## TiN(111), with a full layer of O in the places of the next N, and H on one O in three, carrying the product of O-H* + CoCp2 → O-Co(C5H5)* + CpH, reaction Co(C5H5)* + H2 → CoH* + CpH, 0.93 nm² supercell
optB88-vdW//r²SCAN+rVV10 results
remark: not checked against measurements; the precursor's own reaction is doubtful; the reference surface isn't in its lowest form
activation energy from the adsorbed state: 0.60 eV
TS energy relative to separated reactants: 0.47 eV
max ΔE‡ from a minimum on the path: 0.73 eV
ΔE_rxn (separated reactants → adsorbed products): 0.14 eV
reaction energy between isolated reactants and isolated products: 2.01 eV
E(separated products) − E(separated reactants), with the surface annealed: 1.81 eV

## amorphous InGaZnO4 with 6.9 OH/nm², reaction O-H* + MoF6 → O-MoF5* + HF (with that O pulled off the surface in the product's settled form), 1.16 nm² supercell
ωB97M-V//r²SCAN+rVV10 results
remark: r2SCAN+rVV10 missed its lab check on barriers; a lower, reacted state exists; includes a rearrangement of the surface; one patch of a glass that a learned potential made; other bonds change too; the slab has a lower form
activation energy from the adsorbed state: 1.14 eV

## amorphous HfO2 with 6.7 OH/nm², reaction O-H* + Ge2H6 → O-GeH3* + GeH4, 1.19 nm² supercell
HSE06-D3(BJ)//r²SCAN+rVV10 results
remark: r2SCAN+rVV10 missed its lab check on barriers; a higher saddle may lie on the way; an approximate top, which may be no true saddle; one patch of a glass that a learned potential made
activation energy from the adsorbed state: 1.07 eV
TS energy relative to separated reactants: 0.24 eV

## bare Si0.5Ge0.5(100), with buckled dimers (p(2×2)), reaction Si3H8 → Si2H5* + SiH3*, 1.22 nm² cell
HSE06-D3(BJ)//r²SCAN+rVV10 results
remark: r2SCAN+rVV10 missed its lab check on barriers; a lower path may exist; one random arrangement of the alloy
activation energy from the adsorbed state: 0.57 eV
TS energy relative to separated reactants: -0.45 eV

## hydroxylated monoclinic ZrO2(-111), with 4.5 bridging OH per nm², carrying the product of O-H* + Ru(dmpd)2 → O-Ru(dmpd)* + Hdmpd, reaction Ru(dmpd)* + H2 → RuH* + Hdmpd, 1.33 nm² cell
HSE06-D3(BJ)//r²SCAN+rVV10 results
remark: not checked against measurements; includes a rearrangement of the surface; the precursor's own reaction is doubtful
activation energy from the adsorbed state: 0.97 eV

## F/NH-terminated amorphous Si3N4 (4.3 F nm⁻², 4.3 NH nm⁻²), reaction Ru(dmbd)(CO)3 → RuC9H10O3* (in which the surface's Si-N bond parts; Ru(dmbd)(CO)3 = tricarbonyl(2,3-dimethylbutadiene)ruthenium), 1.16 nm² supercell
ωB97M-V//r²SCAN+rVV10 results
remark: r2SCAN+rVV10 missed its lab check on barriers; its edge-sharing tetrahedra may be unusually reactive; one patch of a glass that a learned potential made; the slab has a lower form
activation energy from the adsorbed state: 2.33 eV
TS energy relative to separated reactants: 1.45 eV

## a-Al2O3 (F coverage: 7.2 nm⁻²), reaction Ru(EtCp)2 → Ru(EtCp)* + EtCp* (Ru(EtCp)2 = bis(ethylcyclopentadienyl)ruthenium), 1.11 nm² supercell
rev-vdW-DF2//r²SCAN+rVV10 results
remark: r2SCAN+rVV10 missed its lab check on barriers; an unconfirmed saddle; crowded by its periodic images; one patch of a glass that a learned potential made; the saddle may be that of another motion; the slab has a lower form
activation energy from the adsorbed state: 3.51 eV
TS energy relative to separated reactants: 2.37 eV

## Cu2O(100) surface bearing 5.6 bridging OH groups per nm², representing the native oxide of copper, reaction O-H* + MoO2(acac)2 → O-MoO2(acac)* + Hacac (MoO2(acac)2 = bis(acetylacetonato)dioxomolybdenum), 1.43 nm² supercell
optB88-vdW//r²SCAN+rVV10 results
remark: r2SCAN+rVV10 missed its lab check on barriers; a lower path may exist; crowded by its periodic images; the saddle covers only part of the step
activation energy from the adsorbed state: 0.55 eV
TS energy relative to separated reactants: -0.95 eV